Computed values

We ran r²SCAN+rVV10 on the band of the Hf-Cl stretch of Cl bonded to Hf and La (one mode per cell) at the reacting site after the step HfCl4 → HfCl3* + Cl* on bare (0001) surface of hexagonal La₂O₃ (supercell cross-section 1.2 nm²) (remark: other bonds also changed, which the equation doesn't show; the product may have lower forms) and found that its mean bond length ⟨r⟩ of the stretching bonds is 2.434 Å and its Cartesian force constant of the bonded pair projected onto the bond axis is 8.1 eV/Å².

When vanadium (V, which isn't a vacancy) on Zn's site in zinc-blende ZnS (space group F-43m) (in its lowest form at each charge) is calculated with DD-r²SCAN (remark: not checked against measurements), the triply degenerate eigenvalue of the elastic dipole tensor (q = +1, EF = Ev, > 0 for dilatation of the crystal) is 2.8 eV.

When Ca-Si co-doped h-BN-like GaN (8.33% Ca, 8.33% Si of cation sites), constrained to be planar (epitaxially strained to the (0001) plane of the wurtzite phase at +2% biaxial strain, single Ga₄₀Ca₄Si₄N₄₈ SQS) is calculated with r²SCAN+rVV10, the Q_Bader(Ga), mean is 1.69 e, the Q_Bader(Ca), mean is 1.40 e, the Q_Bader(Si), mean is 3.12 e and the Q_Bader(N), mean is -1.78 e.

When substitutional tellurium on the oxygen site in c-In₂O₃ (net spin moment: 0 μB for charge +2, 1 μB for charge +1) is calculated with HISS (remark: one charge is never the lowest (negative U); such values missed their lab check), the structural relaxation energy of the q = +2 state from the atomic positions of the q = +1 state is 1.42 eV, the Huang–Rhys factor in charge state +2, starting from the geometry of charge state +1 is 40, the effective mode energy in charge state +2, one-dimensional +2/+1 configuration coordinate is 33 meV and the effective mode energy in charge state +1, one-dimensional +2/+1 configuration coordinate is 25 meV.

We ran HSE06 on r²SCAN geometries on an O atom (bonded to 3 In; 2.65 Å from the defect) at an O vacancy holding one H (charge -1; as H on metal; the missing O was bonded to 1 In, 2 Ga and 1 Zn; nearest metals Ga at 1.6 Å, Ga at 1.6 Å, Zn at 2.1 Å, In at 2.1 Å and In at 3.7 Å) in a-InGaZnO (In:Ga:Zn = 2:1:1) (remark: such values missed their lab check; a learned potential made the glass; it may ionize in a larger cell; metals trap two of the electrons, and in HSE06 such forms are almost never as stable as charge +1) and found that its NQCC C_Q for ¹⁷O is -3.17 MHz.

When substitutional zinc on the yttrium site in bixbyite Y₂O₃ (charge -2, spin 1/2, on the Y site with 6 O at a mean 2.28 Å, about C1 symmetry, nucleus: O with 1 Zn at 2.00 Å and 3 Y at 2.24 to 2.29 Å, 2.0 Å from the atom with the most spin) is calculated with r²SCAN on HSE06 geometries (remark: this charge is never the stable one; in a test radical the isotropic part was over 25% off the all-electron value), the ¹⁷O Fermi contact term is -43.0 MHz and the ¹⁷O dipolar hyperfine coupling T (A∥ = a_iso + 2T) is -7.17 MHz.

When an ordered monolayer of the phosphonic acid C10H6F17O3P (R-PO(OH)2 → RPO3H* + H*, R = 1H,1H,2H,2H-perfluorodecyl, H* on a surface anion) on bare (100) surface of MgO (areal density 3.25 nm⁻², 2-molecule supercell) is calculated with optB88-vdW on rev-vdW-DF2 geometries (remark: this kind of calculation missed its lab check; such changes were mostly too negative), the vacuum level shift ΔE_vac on coating, excluding band bending is 2.63 eV.

We ran rev-vdW-DF2 on a single zirconium solute atom on a substitutional site 2.2 Å below the (110) surface of tantalum (remark: this method missed its lab check on pure metals) and found that its substitution energy of Zr for Ta relative to bulk Zr and bulk Ta is 0.50 eV and its segregation energy relative to the equivalent site 4.6 Å below the surface (negative if this site is favored) is 0.03 eV.

We ran HSE06-D3//r²SCAN+rVV10 on O2 adsorbed on GaN(10-10), with one F on each top Ga and one H on each top N (coverage 1.01 per nm², intact) (remark: not checked against measurements; at best metastable, as a reacted form is lower in r2SCAN+rVV10) and found that its adsorption energy, negative when adsorption is favourable is -0.15 eV.

We ran rev-vdW-DF2 on the reaction Rh(EtCp)(chd)* + O* → Rh(cyclo[C(CHCH3)CHCHCHCH])(chd)* + OH* on Rh(211) precovered with 7.9 O per nm² (1.78 nm² cell, chd: 1,3-cyclohexadiene) (remark: the layer rearranges into a higher form than its reference, and a lower one may exist) and found that its stretched C-H bond length in the TS geometry (bond breaking) is 1.34 Å, its TS H···O distance (bond formation) is 1.21 Å, its magnitude of the imaginary vibrational wavenumber at the saddle point, slab kept rigid is 1208 cm⁻¹, its q_ads(TS), net Bader charge is 0.06 e and its ΔE_ZPE‡ for the forward reaction is -0.14 eV.

When the reaction Cl(g) → Cl(surface) on Cl/In₀.₅Ga₀.₅As(110) with 11.0 Cl atoms nm⁻² adsorbed on the originally clean surface (1.46 nm^2 surface supercell) is calculated with RPBE//r²SCAN+rVV10 (remark: r2SCAN+rVV10 missed its lab check on metals; a rebuilt layer, which a real surface needn't reach; the alloy is an ordered stand-in), the avg. reaction energy, zero to current coverage is -2.58 eV.

We ran r²SCAN+rVV10 on P42/nmc tetragonal ZrO₂ containing 6.25% magnesium and 6.25% molybdenum on the metal sites (fully relaxed, single Zr₂₈Mg₂Mo₂O₆₄ SQS) (remark: the tetragonal cell is distorted, and is tetragonal only on average; the cell is held, and may deform if free) and found that its effective phonon frequency of the polar modes is 231 cm⁻¹.

When an O atom (bonded to 1 In and 2 Zn; to 2 In and 2 Zn without the defect; 2.11 Å from the defect) at an O vacancy holding two H (charge 0; as two H on metals; the missing O was bonded to 1 In and 2 Zn; nearest metals Zn at 2.0 Å, In at 2.1 Å, Zn at 2.3 Å, In at 3.4 Å and In at 3.4 Å) in amorphous In-Zn oxide (In:Zn = 2:1) is calculated with r2SCAN meta-GGA (remark: not checked against measurements; a learned potential made the glass; with the core hole its sign may differ), the initial-state O 1s core-level binding energy shift relative to the O average in the defect-free film is -0.57 eV and the initial-state O 1s core-level binding energy shift relative to the same atom in the defect-free structure is -0.52 eV.

When a Si atom (bonded to 2 H and 2 Cl, and to 2 N of the surface) of intact adsorbed SiH2Cl2 on (101̄0)-oriented β-Si₃N₄ with surface concentrations of 4.5 × 10¹⁴ NH₂/cm² and 4.5 × 10¹⁴ NH/cm² (surface coverage 0.76 nm⁻²) is calculated with HSE06 ΔSCF on r²SCAN+rVV10 geometries (remark: its lab check passed, but had no case like this), the Si 2p3/2 BE (vs. E_vac of the adsorbate-free surface, one-point calibration to experiment) is 105.48 eV and the Si 2p3/2 BE shift from the substrate signal is -0.11 eV.

When polar orthorhombic (Pca21) HfO2 with Al on 6.25% of the cation sites and H on 3.12% of the anion sites (stress-free, one quasi-random Hf30Al2O62H2 cell, single domain, axis 1 the long one and 3 along the polarization as counted from fluorite) is calculated with r2SCAN meta-GGA (remark: not checked against measurements), the elastic modulus C11 is 351 GPa, the elastic modulus C22 is 396 GPa, the elastic modulus C33 is 386 GPa, the elastic modulus C23 is 129 GPa, the elastic modulus C13 is 102 GPa and the elastic modulus C12 is 135 GPa.

We ran PBEsol on rescaled r²SCAN geometries on the F_Mo–F_Mo pair (both F atoms off-center) in cubic Mo (space group Im3̄m) (supercell with 108 lattice sites) (remark: the same calculation in r2SCAN missed its lab check on indium's pairs in Cu and Ag; may include binding to the vacancy beside F; the two sharing one site, which wasn't tried, may be lower; the interaction reaches far, so further shells and periodic images may matter) and found that its Eb of the most stable configuration found (Eb > 0 for attraction) is 2.010 eV.

When oxygen at an interstitial site in hexagonal V₂AlC (space group P6₃/mmc) (in equilibrium with H₂O and H₂ at 1 bar each, compound phases excluded) is calculated with PBEsol on rescaled r²SCAN geometries (remark: not checked against measurements; beyond the dilute limit, so only a formal value), the common logarithm of the equilibrium O-to-host atom ratio in solid solution at 100 °C is 6.9, the common logarithm of the equilibrium O-to-host atom ratio in solid solution at 400 °C is 2.6 and the common logarithm of the equilibrium O-to-host atom ratio in solid solution at 800 °C is 0.7.

When the reaction TiCpCl3(g) + 3/2 Si2H6(g) → TiSi2(s) + CpH(g) + SiCl2(g) + 7/2 H2(g) + HCl(g) is calculated with ωB97M(2) with measured sublimation enthalpies and rev-vdW-DF2's formation energy of the solid (remark: the same calculation in ωB97M-V missed its lab check), the reaction enthalpy at 298 K is 2.09 eV.

We ran rev-vdW-DF2 on the reaction Ru(acac)2(CO)2* → Ru(CH3C(O)CC(CH3)O)(acac)(CO)2* + H* on Al-terminated RuAl(100) precovered with 14.9 Al per nm² (1.61 nm² cell, acac: acetylacetonate) (remark: the layer is metastable) and found that its stretched C-H bond length in the TS geometry (bond breaking) is 1.76 Å, its magnitude of the imaginary vibrational wavenumber at the saddle point, slab kept rigid is 992 cm⁻¹, its q_ads(TS), net Bader charge is -2.32 e and its ΔE_ZPE‡ for the forward reaction is -0.20 eV.

When a Zn atom (bonded to 3 O and 1 H; to 4 O without the defect; 1.82 Å from the defect) at an O vacancy with one H 2.2 Å away (charge -1; as H on metal; the missing O was bonded to 3 Ga; the metals nearest to the vacant site are Ga at 1.6 Å, Ga at 1.6 Å, Ga at 2.5 Å, Ga at 3.2 Å and Ga at 3.3 Å) in a-InGaZnO (In:Ga:Zn = 1:3:2) is calculated with LAK on r²SCAN geometries (remark: such values missed their lab check; a learned potential made the glass; metals trap two of the electrons, and in HSE06 such forms are almost never as stable as charge +1), the ⁶⁷Zn NQCC (C_Q) is 28.2 MHz.

We ran HSE06 on r²SCAN geometries on an O atom (bonded to 4 In at 2.07 to 2.47 Å) in a-InGaZnO (In:Ga:Zn = 1:1:2) (pristine, quenched model 7) (remark: such values missed their lab check; a learned potential made the glass) and found that its NQCC C_Q for ¹⁷O is -4.24 MHz.

We ran r²SCAN+rVV10 on the reaction Zr* + 4 CH3OH(g) → Zr vacancy holding 4 H + Zr(OCH3)4(g) at a top Zr atom (originally bonded to 6 O) on adsorbate-free m-ZrO₂(1̄11) (1.33 nm^2 surface supercell) (remark: this method missed its lab check on which materials etch) and found that its overall reaction energy, normalised to the number of atoms removed is -0.54 eV.

When the reaction Al(CH3)2* → Al(CH3)* + CH3* on Ni2Al3(10-11) is calculated with non-spin-polarized r²SCAN+rVV10//rev-vdW-DF2 (remark: the same calculation in rev-vdW-DF2 missed its lab check; these minima needn't be the lowest), the intrinsic forward barrier from the minimum immediately before the transition state is 0.056 eV and the reverse activation barrier from the local minimum immediately after the transition state is 0.076 eV.

We ran optB88-vdW//rev-vdW-DF2 on the reaction Ru(acac)2(CO)2* → Ru(acac)2(CO)* + CO* on Ru(0001) precovered with 5.0 CH3 per nm² (1.59 nm² cell, acac: acetylacetonate) (remark: the same calculation in rev-vdW-DF2 missed its lab check on clean surfaces' barriers) and found that its Ea from the adsorbed reactant is 0.24 eV and its change in apparent activation energy relative to the clean surface, both measured from the gas phase is 1.05 eV.